Cs2PbTe2 [P-1] was studied in DFT-HSE06, where its computed least direct gap equals 2.07 eV and its computed band gap with spin-orbit coupling equals 1.60 eV.
Within DFT-HSE06, ZnP3Br2 [I-42d] is found to have a computed least direct gap of 3.67 eV.
Within DFT-HSE06, K₂SbOF₅ [No. 12] is found to have a computed least direct gap of 5.14 eV and a computed band gap with spin-orbit coupling of 5.15 eV.
Within DFT-HSE06, Zn₂ScYP₂O₂ [No. 160] is found to have a computed least direct gap of 1.85 eV, a computed band gap with spin-orbit coupling of 1.73 eV, a density of 4.76 g/cm³ and an energy above competing phases of 83 meV/atom.